First-principles data

## hexagonal MoTe2, Fe_{i}
HSE results
distance from the Fe atom to its nearest neighbour, Te (charge +2): 2.74 Å
distance from the Fe atom to its nearest neighbour, Mo (charge +1): 2.36 Å
distance from the Fe atom to its nearest neighbour, Mo (charge 0): 2.36 Å
distance from the Fe atom to its nearest neighbour, Mo (charge -2): 2.40 Å